DFT results

Calculations on La6C2BiSb (Fm-3m) with MACE-MPA-0 (machine-learned potential) yield a formation energy of -0.58 eV/atom. Calculations on Hf2Fe2Ir2TlGa (P-4m2) with LDA (remark: doubtful: it includes the strain energy of another functional's geometry) yield a formation energy of -0.38 eV/atom. With MACE-MPA-0 (machine-learned potential), we obtain for Mn3STe2 (P3m1) a formation energy of -0.23 eV/atom. With HSE06, we obtain for Ta8Sb (I4/mmm) a formation energy of -0.07 eV/atom. With OFR2, we obtain for NbMoAl6 (P4/mmm) (remark: doubtful: it includes the strain energy of another functional's geometry) a formation energy of -0.36 eV/atom. Calculations on CuCd2ScTe4 (I-42m) with PBEsol yield a formation energy of -0.47 eV/atom. With r²SCAN, we obtain for Cd4SnSe5 (R-3m) a formation energy of -0.60 eV/atom. With vdW-DF2, we obtain for RbCrS2O8 (P-3) a formation energy of -1.76 eV/atom. With PBEsol, we obtain for Li2MgF4 (Cmmm) a formation energy of -3.15 eV/atom. With r²SCAN, we obtain for Ti5Rh4Pt (P4/mmm) a formation energy of -0.82 eV/atom. With r²SCAN, we obtain for Zn2BiSbO6 (R-3) a formation energy of -1.55 eV/atom. With MS0, we obtain for Ga4PBi3 (R3m) (remark: doubtful: it includes the strain energy of another functional's geometry) a formation energy of 0.01 eV/atom. With PBEsol, we obtain for Mn5Co6In (Cmmm) a formation energy of 0.03 eV/atom. With OFR2, we obtain for Mg3La3Pt2Ag (P-62m) (remark: doubtful: it includes the strain energy of another functional's geometry) a formation energy of -0.71 eV/atom. Calculations on Cd4S2SeTe (I-42m) with r²SCAN yield a formation energy of -0.71 eV/atom. Calculations on BaHfN2O8 (P-3) with MACE-MPA-0 (machine-learned potential) yield a formation energy of -1.46 eV/atom.